compound, functional, remark, "adatom adsorption energy, E_ads = E(slab+atom) − E(slab) − E(atom) [eV]"
single Ru adatom on the Cu_0.75Sn_0.25 top layer of Cu(100), GGA-PBEsol, "the same calculation in r2SCAN+rVV10 missed its lab check on metal adatoms; the adatom is metastable, as it's lower once it enters or rearranges the surface; the adatom is partly embedded, or the surface buckles under it; the added element's arrangement is assumed", -4.487